Task: estimate the r2SCAN+rVV10//rev-vdW-DF2 result for CH₃C(CH)N* dissociation into CH₃CN* and CH* on Mo(110) (remark: not checked against measurements).
Answer: reaction energy (each species adsorbed separately) -0.81 eV

Q: What does PBE0-D3(BJ) give for the gas-phase reaction Nb(NtBu)(OiPr)3 → Nb(NtBu)(OiPr)2 + OiPr (remark: not checked against measurements)?
A: The bond dissociation enthalpy at 298 K is 440.9 kJ/mol and the reaction entropy at 298 K and 1 bar is 225 J/(mol K).

Q: What does DFT (r2SCAN) give for a single Cu atom adsorbed on the (20-1) surface (Al/Cu termination) of C2/m-structured CuAl (top atoms rearranged to the lowest-energy geometry found in the as-cut cell, unit cell with β = 125°) (remark: this method missed its lab check on pure metals' adatoms; this form of the face wouldn't be stable in equilibrium)?
A: The migration barrier (along [0-10]) is 0.55 eV, the activation energy of diffusion, formation plus migration (along [0-10], stoichiometric crystal at 300 °C) is 1.31 eV, the migration barrier (across [0-10]) is 1.30 eV and the activation energy of diffusion, formation plus migration (across [0-10], stoichiometric crystal at 300 °C) is 2.06 eV.

Q: What does HISS + transition-state theory with a kT/h prefactor give for regular network O atom close to the interface of amorphous Al₂O₃ on amorphous InGaZnO₄ (0.6 Å into the amorphous Al2O3 from interface 1, total charge +1, reaction: O-H → H on another O, sought towards the channel's middle) (remark: one path at one site in one model; not checked against measurements)?
A: The log10 of the zero-point-corrected forward rate per second (at 125 °C) is 7.1, the log10 of the zero-point-corrected forward rate per second (at 400 °C) is 9.7, the log10 of the zero-point-corrected reverse rate per second (at 125 °C) is -6.6 and the log10 of the zero-point-corrected reverse rate per second (at 400 °C) is 1.6.